DFT results

GGA-PBEsol run on Au3Cu8 (C2/m), neutral vacant Au site (Va_Au) (next to 12 Cu), 33-atom host supercell finished: electronic DOS in a window of about ±0.4 eV centered on the Fermi energy = 0.308 states/eV per atom
r²SCAN run on La3Y2ScO6 (C2/m) finished: theoretical density = 4.983 g/cm^3, mean distance to the closest neighbouring atom = 2.199 Å, lattice parameter along the a axis = 6.661 Å, unit cell dimension b = 11.53 Å, cell parameter along the c axis = 6.759 Å, interaxial angle β in the conventional cell = 109.2 deg
HSE run on TiCoAl (I4mm), neutral vacant Al site (Va_Al), 27-site supercell, all Δμ = 0 relative to the elemental phases (remark: doubtful: it includes the strain energy of another functional's geometry) finished: defect formation enthalpy ΔHf = 2.9 eV
r²SCAN run on La4IrPdTe2 (P2/m), neutral Te vacancy (site 1 of 2), 32-atom cell finished: mean outward NN displacement Δr around the defect = 0.038 Å, displacement d_max of the most displaced host atom = 0.053 Å
r²SCAN run on InGaPSb (Cm) finished: minimum nearest-neighbour distance = 2.369 Å
r2SCAN+rVV10 run on Mo4S3Te5 (P1), Se replacing S (Se_S) (site 1 of 3), 1 out of 6 finished: lattice parameter along the a axis = 3.409 Å, unit cell dimension b = 5.895 Å, cell parameter along the c axis = 14.12 Å, avg. dopant–NN distance (3 neighbors) = 2.566 Å, relative change in volume per atom = 0.778 %
r2SCAN+SOC run on La6Sc3CoPt5 (Cmmm), close pair (remark: doubtful: it includes the strain energy of another functional's geometry) finished: E(pair) − E(isolated defects) = 0.044 eV
r²SCAN run on Ti4SnC2P(11-20) slab (P-6m2), 4.7 Å thick layer finished: WF = 3.9 eV
WC run on MgSc2Sn2 (P4/mbm) finished: electronic DOS in a window of about ±0.4 eV centered on the Fermi energy = 0.523 states/eV per atom
revPBE0 run on Ba2LaNbO6 (C2/m), Ag substituting for Nb, 1 in 4 finished: calculated electronic gap between occupied and empty levels = 2.676 eV
r²SCAN run on Cs8AgAuBr6 (Immm) finished: formation energy per atom = -1.6 eV atom⁻¹
PET-OMAD-S (machine-learned potential) run on Sr2Pd4SnGe3 (P-4m2) finished: volume = 20 Å³ per atom
HSE12 run on K2AlF6, (10-10) slab, film thickness ~10 Å, plane indexed on the ordered lattice finished: calculated energy gap = 0.0 eV
HSEsol run on NiCuAl(010) slab (Cmcm), 17.6 Å thick layer finished: electronic DOS in a window of about ±0.2 eV centered on the Fermi energy = 0.309 states/eV per atom
MS1 run on Mg3TiZn8 (P3m1), Cd replacing Mg (Cd_Mg) (next to 4 Mg and 12 Zn), 1 out of 9 finished: electronic DOS in a window of about ±0.4 eV centered on the Fermi energy = 0.458 states/eV per atom
GGA-PBEsol run on Ba3Ag4Sn2(010) slab (C2/m), 9.6 Å thick layer finished: electronic DOS in a window of about ±0.2 eV centered on the Fermi energy = 0.729 states/eV per atom